With r2SCAN+U, we obtain for ZnMo2O4 (No. 227) a total magnetic moment per atom of 0.00 μB/atom. With r²SCAN, we obtain for GaAl2As3 (No. 9) a total magnetic moment per atom of 0.00 μB/atom. With r²SCAN, we obtain for CrSi2-type HfSn2 a total magnetic moment per atom of 0.00 μB/atom. Calculations on CuHg2GaS4 (No. 82) with r²SCAN yield a total magnetic moment per atom of 0.00 μB/atom. With r²SCAN, we obtain for Ag2HgSiSeS3 (No. 8) a total magnetic moment per atom of 0.00 μB/atom. Calculations on Si3P4 (No. 121) with r²SCAN yield a total magnetic moment per atom of 0.00 μB/atom. With r²SCAN, we obtain for V8Co (No. 148) (remark: the magnetic order is undecided) a total magnetic moment per atom of 0.08 μB/atom. Calculations on ordered Mg0.4Cd0.6Te0.2S0.8 (No. 8) with r²SCAN yield a total magnetic moment per atom of 0.00 μB/atom. Calculations on YCr2B6 (No. 71) with r²SCAN yield a total magnetic moment per atom of 0.00 μB/atom. With r2SCAN+rVV10, we obtain for Al2SeS2 (No. 109) a total magnetic moment per atom of 0.00 μB/atom. With HSE06, we obtain for LaMoO3 (No. 62) a total magnetic moment per atom of 0.00 μB/atom. Calculations on Sr(N3)2 (No. 70) with HSE06 yield a total magnetic moment per atom of 0.00 μB/atom.